Calculated properties

Q: What does r2SCAN+U give for Sr7Cu16MgO24 in #1?
A: The energy of formation is -1.55 eV/atom.

Task: estimate the r2SCAN+rVV10 result for Li7TaO6 in #146.
Answer: volume 9.1 Å³/atom